DFT results

Crystal	System	Method	Remark	Result
zinc-blende BP	$\mathrm{Au_{B}}$	r2SCAN with HSE06 band edges	spin-orbit coupling matters here, and is left out; less sure for a partly filled d or f shell	transition level above valence band (+1/0) 0.69 eV; transition level below conduction band (+1/0) 1.27 eV; transition level above valence band (0/-1) 1.29 eV; transition level below conduction band (0/-1) 0.67 eV
the reaction CNC(CH3)NC* → CNC(CH2)NC* + H* on Ni(111)	-	RPBE//rev-vdW-DF2	-	activation barrier from the adsorbed reactant 2.08 eV
Ru(0001)-(1×1)-H with H in all fcc hollows	C atom (in a molecule with no bond to the surface; bonded to 3 H and N; one of 6 alike) of intact adsorbed HfCp(NMe2)3, coverage 0.99 per nm²	r2SCAN ΔSCF on r2SCAN+rVV10 geometries	not checked against measurements; at best metastable, as a reacted form is lower	core-level C 1s binding-energy shift (relative to C bonded to 3 H and N in gaseous HfCp(NMe2)3, after adding the adsorbate-free surface's work function) -0.90 eV; initial-state part of the C 1s shift (relative to C bonded to 3 H and N in gaseous HfCp(NMe2)3, after adding the adsorbate-free surface's work function) 0.63 eV; final-state (screening) part of the C 1s shift (relative to C bonded to 3 H and N in gaseous HfCp(NMe2)3, after adding the adsorbate-free surface's work function) -1.53 eV
SiO2 on Si3N4	Si atom (bonded to 3 N at 1.70 to 1.71 Å and 1 Sb at 2.62 Å; bonded to the added Sb; 4.7 Å into the amorphous Si3N4 from the other interface) at a Si dangling bond (backed by three N) with Sb in place of the Si (charge -2; 6.5 Å into the amorphous Si3N4 from the interface) in a stack	HSE06 ΔSCF	atoms' shifts narrowly missed their lab check; one small model of the interface; the defect has rebonded away from its first site; the frozen core made Si's shifts 12% too large in test molecules	core-level Si 2p binding-energy shift (relative to the same atom without the defect) -2.44 eV
hydroxylated rutile SnO$_{2}$(110) with 4.7 terminal and 4.7 bridging OH per nm²	Cl atom (in Cl5Si2; bonded to Si; one of 5 alike) of the adsorbed product of the step O-H* + Si2Cl6 → O-Si(SiCl3)Cl2* + HCl (SiCl3 = trichlorosilyl), coverage 0.78 per nm²	HSE06 ΔSCF on r2SCAN+rVV10 geometries	not checked against measurements; the product may have lower forms	core-level Cl 2p3/2 binding-energy shift (relative to Cl bonded to Si in gaseous Si2Cl6) -1.19 eV
diffusion of the interstitial O along the coincidence interface of Al3Sc(111) with N-terminated WC-type TaN(0001)	matched at 1:4 surface cells, rotated by 0°, TaN strained by -1.6% and -1.6%	r²SCAN	this method missed its lab check; an idealized interface	segregation energy from the same defect in bulk Al3Sc (negative if bound) -1.20 eV
hydroxylated monoclinic HfO2(-111), with 2.3 terminal OH and 2.3 bridging OH per nm²	band of the bend of OH bonded to two Hf (the 3rd highest in wavenumber of 6 such; one mode per cell) at the reacting site after the step O-H* + TaCl5 → O-TaCl4* + HCl, 1.3 nm² cell	rev-vdW-DF2	such values missed their lab check in r2SCAN+rVV10; the product may have lower forms	harmonic wavenumber 937 cm-1
cubic O$_{3}$Y$_{2}$	$\mathrm{Vac_{Y}}$, on the Y site with 6 O neighbours at a mean 2.28 Å, net spin 1 μB at charge -2 and 0 μB at charge -3	HSE06	one charge is never the lowest (negative U); the host also self-traps holes; such energies were too low in their lab check	vertical emission energy if radiative (hole capture at charge -3) 0.61 eV; vertical photoionization energy (hole release from charge -2) 2.92 eV
amorphous In-Ga-Zn-O (In:Ga:Zn = 1:4:1)	Ga atom (with a share of the trapped electrons; neighbours O at 1.86, 1.92 and 1.99 Å; nearest metal Ga at 2.47 Å; 1.73 Å from the defect) at an O vacancy (charge 0; the missing O was bonded to 3 Ga; nearest metals Ga at 1.5 Å, Ga at 1.7 Å, Ga at 2.5 Å, Ga at 3.3 Å and Ga at 3.5 Å)	HSE06 on r2SCAN geometries	such values missed their lab check; a learned potential made the glass; the sign means little, as η is near 1	quadrupole coupling C_Q of ⁷¹Ga -28.0 MHz; field-gradient asymmetry η 0.88
amorphous Ga-Zn mixed oxide with a molar Ga-to-Zn ratio of 1:5	O atom (of those within 4 Å) whose 1s level changes most at an O vacancy holding two H (charge 0)	HSE06 on r2SCAN geometries	such values missed their lab check; a learned potential made the glass; most sites include a lasting rearrangement of the glass	size of the quadrupole coupling C_Q of ¹⁷O (mean over 8 sites) 3.92 MHz; size of the quadrupole coupling C_Q of ¹⁷O (lowest of 8 sites) 1.38 MHz; size of the quadrupole coupling C_Q of ¹⁷O (highest of 8 sites) 5.53 MHz; scatter (1σ) of the size of the quadrupole coupling C_Q of ¹⁷O (over 8 sites) 1.41 MHz; size of the quadrupole coupling C_Q of ¹⁷O (mean over the 3 sites where it's bonded to 1 Ga and 2 Zn) 4.75 MHz; size of the quadrupole coupling C_Q of ¹⁷O (mean over the 3 sites where it's bonded to 3 Zn) 4.50 MHz
a shorted capacitor of tetragonal (P42/nmc) Hf0.5Zr0.5O2 (100) between Ru(0001) electrodes	8 cation planes thick, ordered alloy, clamped to the polar phase's lattice, pseudocubic indices, fourfold axis in the plane along the polar phase's long axis, hcp Ru strained to fit the film, abrupt single-domain model	r2SCAN+rVV10	the same calculation in HSE06 missed its lab check; the electrode is strained by up to 5.9%	electron barrier (mean of both interfaces) 1.89 eV; hole barrier (mean of both interfaces) 2.96 eV
a single Cu adatom on bare anatase TiO2(101)	-	rev-vdW-DF2	the same calculation in r2SCAN+rVV10 missed its lab check on barriers	hopping diffusion barrier in the easiest direction 1.021 eV